r2SCAN+rVV10//rev-vdW-DF2 predicts that MoF$_{5}$(ads) → MoF$_{4}$(ads) + F(ads) on Mo(110) at a H precoverage of 10.7 nm⁻² (surface cell area 1.12 nm²) (remark: the same calculation in rev-vdW-DF2 missed its lab check on clean surfaces' barriers) has an energy of the transition state relative to the gas-phase reactant of -3.48 eV and an energy of the transition state less that on the clean surface, both relative to the gas of 0.96 eV. RPBE-D3//r2SCAN+rVV10 predicts that W(CO)$_{6}$ on the fluorinated rutile SnO$_{2}$(110) surface carrying 4.7 terminal and 4.7 bridging F atoms per nm² (0.78 intact molecules per nm²) (remark: not checked against measurements; the gap nearly closes, so it's sensitive to the cell and method; depends on the slab's thickness) has an adsorption energy (negative if bound) of -0.67 eV. r2SCAN molecular dynamics gives the recoil ejection of AlF from the surface of (111)-oriented aluminum with 3.6 × 10¹⁴ fluorine atoms/cm² added to its bare surface (recoil of 4.942 eV along the outward normal given to the entire AlF group with the ligands it shares with neighbours, 8 Al–Al and 1 F–Al surface bonds, Al 3.72 Å beneath the top atom, cell area 0.83 nm², 0 K, one trajectory) a magnetic moment within the AlF's atomic spheres (at 13.07 fs) of 0.00 μB, a magnetic moment within the AlF's atomic spheres (at 23.79 fs) of 0.00 μB, a magnetic moment within the AlF's atomic spheres (at 39.96 fs) of 0.00 μB, a magnetic moment within the AlF's atomic spheres (at 57.89 fs) of 0.00 μB, a magnetic moment within the AlF's atomic spheres (at 84.41 fs) of 0.00 μB and a magnetic moment within the AlF's atomic spheres (at 113.47 fs) of 0.00 μB. r²SCAN gives dissolved Zn in molybdenum mononitride (MoN) (Pnma) (chemical-potential range limited by precipitation of the pure elements or by vacancies forming spontaneously, without other compounds as competing phases) (remark: not checked against measurements; the perfect host can distort, which makes this less sure; this route is in doubt) an equilibrium activation energy of diffusion as an interstitial, from its most stable site (Mo-rich) of 7.83 eV and an equilibrium activation energy of diffusion as an interstitial, from its most stable site (N-rich) of 8.85 eV. rev-vdW-DF2 with HSE06 band edges predicts that a Br dopant on an O site in tausonite (STO) (each chemical potential set to the energy per atom of the pure element) (remark: not converged with the cell's size; not checked against measurements) has a formation energy with Fermi level in mid gap of 4.22 eV and a most stable charge with Fermi level in mid gap of 1 e. ωB97M-V/C-PCM//B3LYP-D4 gives the aqueous oxidation of the Ge-Sn bond of GeH2(OH)-SnH3 (a cluster model of GeSn) by H2O2 (3 further explicit waters, etchant at 1 mol/L, multistep oxidation) (remark: this method missed its lab check; the change with temperature is unreliable) a log10 of the Eyring rate per bond in s⁻¹ (80 °C, 1 mol/L of etchant) of -7.6. RPBE on rescaled r2SCAN geometries (VASP) predicts that S on Au's site at the intrinsic stacking fault on (111) in gold (Au) (Fm-3m) (ΔE = E(site) − E(bulk site)) (remark: not checked against measurements; a lower structure may be missing) has a site energy (1.2 Å from the fault's middle, in hexagonal stacking) of -0.112 eV and a site energy (3.6 Å from the fault's middle, in cubic stacking) of -0.034 eV. r2SCAN with a full core hole gives an O atom (neighbours Zn at 2.00 Å (which has 4 O), In at 2.09 Å (4 O), Zn at 2.11 Å (4 O), In at 2.30 Å (6 O); 2.69 Å from the defect) at an O vacancy (charge +2; the missing O was bonded to 2 In and 2 Zn; nearest metals Zn at 2.1 Å, In at 2.2 Å, In at 2.3 Å, Zn at 2.4 Å and Zn at 3.2 Å) in amorphous In-Ga-Zn-O (In:Ga:Zn = 5:1:6) (broadened by 1 eV, energy scale aligned to the experimental peak of ZnO) (remark: such values missed their lab check; a learned potential made the glass) an onset of the O K-edge absorption (where the cross-section reaches 0.25 Mb) of 531.37 eV, a centroid of the O K-edge absorption (over 528 to 548 eV) of 538.23 eV and a peak energy of the O K-edge absorption (the only peak) of 534.0 eV. optB88-vdW//rev-vdW-DF2 gives I loss from SiH$_{2}$I$_{2}$* to give SiH$_{2}$I* and I* on the Si-terminated (110) facet of Mo$_{3}$Si already carrying 8.9 Cl adatoms per nm² (surface cell area 1.35 nm²) (remark: the same calculation in rev-vdW-DF2 missed its lab check on clean surfaces' barriers; the layer rearranges into a higher form than its reference, and a lower one may exist; it binds differently on the clean surface) an energy of the transition state less that on the clean surface, both relative to the gas of 4.27 eV. r²SCAN predicts that Ni on Al's site in Al7BN8 (Cm) (an ordered alloy, on the 4b site with 4 N neighbours at a mean 1.90 Å) has a distance from the Ni atom to its nearest neighbour, N (charge -2) of 2.00 Å, a displacement of the Ni atom from the lattice site (charge -2) of 0.30 Å, a distance from the Ni atom to its nearest neighbour, N (charge -3) of 1.96 Å and a displacement of the Ni atom from the lattice site (charge -3) of 0.60 Å. r²SCAN predicts that an added Li atom in a-Ti$_{35}$Al$_{15}$N$_{50}$ (relaxation started from the biggest holes in the network, averaged over sites) (remark: a learned potential made the glass) has a Bader charge of Li (at the easiest hop's saddle) of 0.85 e, a Bader volume of Li (at the easiest hop's saddle) of 3.0 Å³, a magnetic moment of Li (at the easiest hop's saddle) of 0 μB and a distance from Li to its nearest atom (at the easiest hop's saddle) of 1.90 Å. r2SCAN on HSE06 geometries predicts that a Be dopant on a Ga site paired with a Ga vacancy defect in beta-gallium(III) oxide (C2/m) (charge -1, spin 1/2, on the Ga site with 4 O at a mean 1.84 Å and the Ga site with 6 O at a mean 2.00 Å, about C1 symmetry, nucleus: Ga with 5 O at 1.86 to 2.05 Å, 2.72 Å from the atom with the most spin) (remark: this charge is never the stable one; the ground state is unsure; the isotropic part lacks core polarization; in a test radical the isotropic part was over 25% off the all-electron value) has an isotropic ⁶⁹Ga hyperfine coupling a of -9.97 MHz and an axial ⁶⁹Ga hyperfine coupling b (A∥ = a + 2b) of 0.98 MHz. HSE06 gives a Nb dopant on a Hf site paired with a S dopant on an O site in baddeleyite-type hafnia (charge 0, spin 1/2, on the O site with 3 Hf at a mean 2.08 Å, about C1 symmetry, nucleus: Hf with 7 O at 2.04 to 2.23 Å, 3.49 Å from the atom with the most spin) (remark: hardly checked against measurements for such a metal; the isotropic part lacks core polarization) an isotropic ¹⁷⁷Hf hyperfine coupling a of 12.2 MHz and an axial ¹⁷⁷Hf hyperfine coupling b (A∥ = a + 2b) of 0.44 MHz. HSE06 on r2SCAN geometries predicts that Ag migration by the vacancy mechanism in HfB2 (P6/mmm) (on Hf's site, paired with a vacancy of Hf) (remark: not checked against measurements; a hybrid on so coarse a k-mesh is unreliable in a metal; activation energies built on it missed their lab check) has a migration barrier (within the (001) plane) of 5.22 eV. HISS gives V_O near the orthorhombic Hf$_{0.5}$Zr$_{0.5}$O$_{2}$(100)/amorphous Al$_{2}$O$_{3}$ interface (0.0 Å into the amorphous Al2O3 from interface 1, total charge +2, reaction: H in the O vacancy + H on a nearby anion → the vacancy + H2) (remark: one path at one site in one model; not checked against measurements) a forward barrier of 1.25 eV, a reverse barrier of 0.22 eV and a reaction energy (final less initial state) of 1.03 eV. rev-vdW-DF2 predicts that the reaction Rh(cyclo[CH2CH2CHCHCH2CHCHCH])(Cp)* → Rh(Cp)* + cyclo[CH2CH2CHCHCH2CHCHCH]* on Rh(100) (remark: close to its periodic image, so may depend on the cell's size; DFT didn't follow the whole path; an earlier saddle may be higher) has a Rh-C distance in the transition state (breaking bond) of 3.03 Å, a magnitude of the transition state's imaginary frequency (rigid slab) of 66 cm-1, a net Bader charge on the adsorbate in the transition state of -0.45 e and a zero-point correction to the forward barrier of -0.05 eV. r²SCAN gives a Ga atom (bonded to 5 O; 1.63 Å from the defect) at an O vacancy (charge +2; the missing O was bonded to 3 Ga; nearest metals Ga at 1.6 Å, Ga at 2.1 Å, Ga at 2.7 Å, Ga at 2.7 Å and In at 3.2 Å) in amorphous InGaZnO4 (cooled at 3 K/ps) (remark: not checked against measurements; a learned potential made the glass; includes a lasting rearrangement of the glass; without the cell's charged background, about 0.2 eV higher per unit of positive charge; with the core hole its sign may differ) an initial-state Ga 1s binding-energy shift (relative to its element's mean in the defect-free film) of 0.46 eV and an initial-state Ga 1s binding-energy shift (relative to the same atom without the defect) of 0.14 eV. PBEsol on r2SCAN geometries gives Na interstitial migration in tungsten mononitride (WN) (Pm-3m) (remark: not checked against measurements) a migration barrier (in all three dimensions) of 6.94 eV and a solution energy at the highest saddle (against bulk Na) of 7.67 eV. HSE06//r2SCAN+rVV10 predicts that the reaction O(g) → O(surface) on diamond(100)-(2×1), with one H on each dimer atom, after adsorbing 1.0 O per nm² (1.01 nm² surface cell) (remark: r2SCAN+rVV10 missed its lab check on metals; a rebuilt layer, which a real surface needn't reach) has a mean reaction energy (from zero up to this coverage) of -4.29 eV. HSE06 on r2SCAN+rVV10 geometries gives Be-doped monoclinic ZrO$_{2}$ (P21/c) with Be on 3.12% of cation sites and charge-compensating vacancies on 1.56% of O sites (epitaxially strained to the (111) plane of the polar phase at 0% biaxial strain, in its own lowest-energy orientation, single Zr$_{31}$BeO$_{63}$ SQS) (remark: not checked against measurements; the monoclinic phase is strongly distorted) an energy relative to the polar Pca21 film of 9.6 meV per formula unit. optB86b-vdW on r2SCAN geometries gives Hf diffusing by the vacancy mechanism in vanadium mononitride (VN) (P-6m2) (at a V lattice site with a paired V vacancy, rich limits bounded by the pure elements or by spontaneously forming vacancies, no competing compounds included) (remark: the same calculation in r2SCAN missed its lab check; a structure wasn't relaxed in its final electronic state; diffusion in real samples may be far faster) an activation energy of diffusion with equilibrium vacancies (V-rich) of 6.67 eV and an activation energy of diffusion with equilibrium vacancies (N-rich) of 3.94 eV. r²SCAN gives B on Ga's site next to interstitial F in wurtzite GaN (P63mc) (charge -1, C3v symmetry, local vibrational mode: the 4th highest of 7, mostly of atoms other than the defect's F and B) (remark: may lie within the host's longitudinal optical band) an isotope shift of the harmonic wavenumber (¹⁵N in place of ¹⁴N at an N 2.16 Å from the defect's F) of -8.5 cm-1. LDA predicts that a single GeS sheet adopting the SnS crystal structure (at -2% strain along the zigzag axis with the other axis held, in a form that is relaxed from a start with the two planes slid opposite ways, and the metals close together between the chalcogens, on the polar form's lattice) (remark: not checked against measurements; the gap closes, so it's sensitive to the k-mesh) has an energy relative to the polar form of 97.35 meV per 4-atom cell. RPBE//r2SCAN+rVV10 predicts that the reaction Br(g) → Br(surface) on Br adsorbed on clean Nb(110), coverage 9.8 nm⁻² (0.92 nm² surface cell) (remark: r2SCAN+rVV10 missed its lab check) has a mean reaction energy (from zero up to this coverage) of -3.06 eV.